Simulation summary

CsCl-type TiOs
functional: DFT-r2SCAN
remark: metallic, and in good metals electrons carry most of the heat
electronic thermal conductivity by Wiedemann Franz at 300 K: 170 W/(m K)
bulk over shear modulus: 1.80
longitudinal sound speed: 5.83 km/s
transverse sound speed: 3.30 km/s
mean sound speed: 3.67 km/s
Debye temperature: 446 K
minimum lattice thermal conductivity: 1.2 W/(m K)

LuZn12 (I4/mmm)
functional: DFT-r2SCAN
volume: 14.9 Å³/atom